Simulation summary

MoNbZr (space group P3m1) by r²SCAN (remark: without LO-TO splitting) → highest Γ-point phonon frequency 199 cm-1